Calculated properties

amorphous In2O3, O atom (bonded to 3 In; 3.28 Å from the defect) at an O vacancy holding two H (charge +2; as one H on metal and a hydroxyl; the missing O was bonded to 3 In; nearest metals In at 2.2 Å, In at 2.3 Å, In at 2.4 Å, In at 3.2 Å and In at 3.2 Å); r²SCAN (remark: such values missed their lab check; a learned potential made the glass); quadrupole coupling C_Q of ¹⁷O 2.86 MHz; field-gradient asymmetry η 0.74
amorphous phase of In-Ga-Zn-O with 1:3:6 cation stoichiometry, O atom (bonded to 1 Ga and 2 Zn; 2.85 Å from the defect) at an O vacancy with one H 2.9 Å away (charge -1; as H on metal; the missing O was bonded to 1 Ga and 2 Zn; the metals nearest to the vacant site are Ga at 1.5 Å, Zn at 1.7 Å, Zn at 1.8 Å, Zn at 2.7 Å and Ga at 3.3 Å); HSE06 on r2SCAN geometries (remark: such values missed their lab check; a learned potential made the glass; metals trap two of the electrons, and in HSE06 such forms are almost never as stable as charge +1); quadrupole coupling C_Q of ¹⁷O 4.39 MHz
amorphous phase of In-Ga-Zn-O with 3:2:1 cation stoichiometry, O atom (bonded to 2 In and 2 Ga; 3.27 Å from the defect) at an O vacancy with one H 3.5 Å away (charge -1; as H on metal; the missing O was bonded to 1 Ga and 3 Zn; the metals nearest to the vacant site are Zn at 1.5 Å, Ga at 1.7 Å, Zn at 2.0 Å, In at 3.3 Å and Ga at 3.5 Å); LAK on r2SCAN geometries (remark: such values missed their lab check; a learned potential made the glass; metals trap two of the electrons, and in HSE06 such forms are almost never as stable as charge +1); quadrupole coupling C_Q of ¹⁷O -1.70 MHz
indium zinc oxide (amorphous, 5 In per 1 Zn), O atom (bonded to 3 In and 1 Zn; 3.36 Å from the defect) at interstitial H (charge +1; as a hydroxyl; nearest metals In at 2.5 Å, In at 2.6 Å, In at 2.7 Å, In at 2.8 Å and Zn at 2.9 Å); HSE06 on r2SCAN geometries (remark: such values missed their lab check; a learned potential made the glass); quadrupole coupling C_Q of ¹⁷O 4.07 MHz